Calculated properties

[hybrid DFT (HSE06)] NaLiPb2S3 in Cm, #8: electron effective mass = 0.41 m_e
[r²SCAN+rVV10] Li2BaSiO4 in I-42m, #121, under biaxial strain of +2% in the (100) plane: electron effective mass = 0.53 m_e
[hybrid DFT (HSE06)] Li5NCl2 in Immm, #71: electron effective mass = 0.44 m_e
[TPSS] Ca2NCl in R-3m, #166, sheared by +1.5% between the [1-100] and [11-20] axes (remark: doubtful): electron effective mass = 0.59 m_e
[HLE17] NaSrSbCl6 in P312, #149, lattice parameters set to NaCaSbCl6 values (remark: doubtful): electron effective mass = 2.42 m_e
[r²SCAN+D3(BJ)] C8H2F4Se4 in C2/m, at 4.5 GPa (remark: doubtful): electron effective mass = 1.68 m_e
[DFT (PBEsol)] Cd5Mg2STe6 in Cm, #8: electron effective mass = 0.10 m_e
[TASK] Mg2PbHg4Se7 in R3m, #160: electron effective mass = 0.11 m_e
[DFT (PBEsol)] RbCdCO3F in P-6m2, #187: electron effective mass = 0.39 m_e
[rVV10] C2I4O2Pt2 in C2/c, #15 (remark: doubtful): electron effective mass = 1.39 m_e
[GLLB-SC] MgZn5Se6 in P3m1, #156, lattice parameters set to MgZn5S6 values: electron effective mass = 0.16 m_e
[SOGGA11] Ca2PdH4 in I4/mmm, #139: electron effective mass = 0.19 m_e
[rev-vdW-DF2] Al5PAs3Sb in Imm2, #44 (remark: doubtful): electron effective mass = 0.37 m_e
[DFT (r2SCAN)] YNaPb2S4 in P2/m (remark: doubtful): electron effective mass = 0.72 m_e
[DFT (PBEsol)] moganite (SiO2) in C2/c: electron effective mass = 0.50 m_e [observed: SiO2 (amorphous): electron mass = 0.5 m_e (film, tunnelling effective mass, thermally grown thin oxide, Fowler-Nordheim tunnelling)]
[DFT (r2SCAN)] chalcopyrite CdSiAs2 in I-42d, +1% uniaxial strain along [001]: electron effective mass = 0.08 m_e
[DFT (PBEsol)] AgAuGa2S4 in P2221: electron effective mass = 0.08 m_e
[DFT (r2SCAN)] MgAl2SnO6 in P-3m1, #164: electron effective mass = 0.45 m_e
[r²SCAN+D3(BJ)] LiCuBi2O2S2 in P-4m2, #115: electron effective mass = 0.33 m_e
[DFT (r2SCAN)] CsKH2Cl4 in I422, #97: electron effective mass = 0.45 m_e
[SCAN] Sn3S2Se4 in P3m1, #156: electron effective mass = 0.37 m_e
[HSE06+D3(BJ)] C2H6S2 in P212121, #19, sheared by +1.5% between the [100] and [010] axes (remark: doubtful: the cell isn't fully relaxed): electron effective mass = 1.49 m_e
[DFT (r2SCAN)] Ba6Au3Sb2As in C2/m, #12, C2/m atomic arrangement: electron effective mass = 0.18 m_e
[DFT (r2SCAN)] Nb2O5 in C2/m, #12, sheared by +1.12% between the [100] and [010] axes: electron effective mass = 0.76 m_e [observed: unstrained Nb2O5 (phase not stated): electron mass = 3 m_e (density-of-states)]